We ran r²SCAN on the (11-20) facet of NaFeO2 (sodium ferrite) (space group R-3m, no. 166) (5.7 Å film) (remark: doubtful) and found that its ionization energy is 3.75 eV.